Computed values

compound; space group; method; theoretical excess of the smallest direct bandgap over the fundamental bandgap at the DD-RSH-CAM level [eV]
Rb2InH2(BH4); P21/m, no. 11; DD-RSH-CAM with spin-orbit coupling; 0.00
cubic barium stannate; -; DD-RSH-CAM with spin-orbit coupling; 0.32
CuI; P-3m1; DD-RSH-CAM with spin-orbit coupling; 0.00
Ni2In-type Rb2S; P63/mmc; DD-RSH-CAM with spin-orbit coupling; 0.00
Ge2SeS; R3m, no. 160; DD-RSH-CAM with spin-orbit coupling; 0.07
rock-salt KCl; Fm-3m; DD-RSH-CAM; 0.00
IrPS; Pca21; DD-RSH-CAM with spin-orbit coupling; 0.76
γ-tellurium dioxide; -; DD-RSH-CAM with spin-orbit coupling; 0.35
Na2CuAlP2; Ibam; DD-RSH-CAM with spin-orbit coupling; 0.23